gadolinite-(Y) (Y2Be2FeSi2O10): theory against experiment

### Density
| source | value | notes |
|---|---|---|
| r2SCAN+U | 4.39 g/cm³ | calculated |
| HSE | 4.4 g/cm³ | calculated |
| r²SCAN | 4.4 g/cm³ | calculated |
| experiment | 4.25 g/cm³ | gadolinite-(Y) |
| experiment | 4.44 g/cm³ | gadolinite, calculated from X-ray cell |
| experiment | 4.41 g/cm³ | gadolinite, synthetic |
| experiment | 4.4 g/cm³ | gadolinite, monoclinic, natural mineral |